Computed values

r2SCAN+rVV10 predicts that a W atom (bonded to 5 Cl, and to 3 Ru of the surface) of intact adsorbed WCl5 on bare Ru(0001) (coverage 0.99 per nm²) (remark: at best metastable, as a reacted form is lower) has a minimum W–Cl bond length of 2.34 Å, a maximum W–Cl bond length of 2.56 Å, a smallest r(W–Ru) to a substrate atom of 2.47 Å, a maximum W–Ru bond distance to the substrate of 2.86 Å and a height h above the top non-H atom of the adsorbate-free slab of 2.2 Å.